compound & symmetry & method & remark & formation energy [eV/atom] \\
\hline
CN3Zr6 & R3 & MS2 & doubtful: it includes the strain energy of another functional's geometry & -1.33 \\
BaCaO6Ti2 & P4/mmm & vdW-DF-cx & doubtful: it includes the strain energy of another functional's geometry & -3.43 \\
Cs2MnGe3O9 & P63/m & PBE+U & - & -2.07 \\
Au2Cl3 & R-3c & DFT (PBEsol) & doubtful: it includes the strain energy of another functional's geometry & -0.02 \\